Calculated properties

amorphous Al2O3 with 7.2 OH per nm², surface O atom (bonded to H and Al, and to Hf of the adsorbate; level with the adsorbate-free surface's top heavy atom) beside intact adsorbed Hf(OtBu)4, coverage 0.45 per nm² by r2SCAN on r2SCAN+rVV10 geometries (remark: one small patch, and a learned potential made the glass; the surface is metastable, as it has a lower form; partly dissociated, with a bond stretched by over 18%; a bond of the surface opens) => ground-state q_Bader(O) -1.43 e, atoms-in-molecules (AIM) charge on O with the core vacancy present and its charge counted -0.88 e
low-cristobalite SiO2 (101) facet terminated by single silanols at 4.9/nm², surface O atom (bonded to H and Si, and to W of the adsorbate; donating an H bond to O; 0.1 Å below the adsorbate-free surface's top heavy atom) beside the adsorbed product of the step O-WCl3(OH)* + H2O → O-WCl2(OH)2* + HCl (earlier: WCl5 binds at O-H and loses Cl as HCl, then H2O replaces the grafted group's Cl with OH, releasing HCl), coverage = 0.61/nm2 by r2SCAN on r2SCAN+rVV10 geometries (remark: the product may have lower forms) => ground-state q_Bader(O) -1.46 e, atoms-in-molecules (AIM) charge on O with the core vacancy present and its charge counted -0.90 e